DFT results

rhombohedral GaVO2 (gallium vanadium oxide) in R-3m; DFT (r2SCAN); shear modulus 75 GPa; E 186 GPa
tetragonal InOsO4 (indium osmium oxide) in I4_1md; DFT (r2SCAN); shear modulus 68 GPa; E 184 GPa
triclinic Ta2NbO8 (tantalum niobium oxide) in P-1; DFT (r2SCAN); shear modulus 66 GPa; E 178 GPa
HfV4O6 in Pnma; r²SCAN+U; shear modulus 88 GPa; E 225 GPa
tetragonal NdCoSi (neodymium cobalt silicide) in I4_1md; DFT (r2SCAN); shear modulus 45 GPa; E 111 GPa
monoclinic CuMoO4 (copper molybdenum oxide) in C2/c; r²SCAN+U; shear modulus 11 GPa; E 24 GPa
tetragonal Ti3SbN3 in P4/mmm, NM calculation; DFT (r2SCAN); shear modulus 97.6 GPa; E 244 GPa
KLi4Ba3H11 in P212121; DFT (r2SCAN); shear modulus 30 GPa; E 69 GPa
hexagonal SrNi2H6 (strontium nickel hydride) in P6/mmm; DFT (r2SCAN); shear modulus 40 GPa; E 100 GPa
K3CaY3Te7 in R3m; r²SCAN+rVV10; shear modulus 20 GPa; E 49 GPa
tetragonal MgCd2As2 (magnesium cadmium arsenide) in P4_2/nmc; r²SCAN+rVV10; shear modulus 23 GPa; E 60 GPa
TiTa2O6 in C2/m; r²SCAN+U; shear modulus 99 GPa; E 261 GPa
tetragonal La-Fe-Al compound LaFe4Al8 in I4/mmm; DFT (r2SCAN); shear modulus 80 GPa; E 192 GPa
orthorhombic Ti3BO in Cmcm; DFT (r2SCAN); shear modulus 128 GPa; E 318 GPa
triclinic Ba6In4NHOF24 in P1; DFT (r2SCAN); shear modulus 21 GPa; E 56 GPa
K2O in Pnma; DFT (r2SCAN); shear modulus 14 GPa; E 35 GPa
LiMn4O8 in Cm; r²SCAN+U; shear modulus 67 GPa; E 170 GPa
rhombohedral Sc-Ti-Co-Pd compound ScTi4Co3Pd12 in R3m; DFT (PBEsol); shear modulus 87 GPa; E 227 GPa
rhombohedral LiY2O2N in R3m; r²SCAN+rVV10; shear modulus 49 GPa; E 129 GPa
VCr4Sb5 in P63/mmc; DFT (r2SCAN); shear modulus 52 GPa; E 128 GPa
tetragonal Sr4Mn2NCl9 in I-42m; r²SCAN+U+rVV10; shear modulus 16 GPa; E 43 GPa
CdZnGe2As4 in I-4; DFT (r2SCAN); shear modulus 37 GPa; E 93 GPa
tetragonal Fe-Ga-Al compound FeGaAl in I4mm; DFT (r2SCAN); shear modulus 98 GPa; E 231 GPa
cubic Mn2Fe2O7 (manganese iron oxide) in Fd-3m; DFT (r2SCAN); shear modulus 120 GPa; E 307 GPa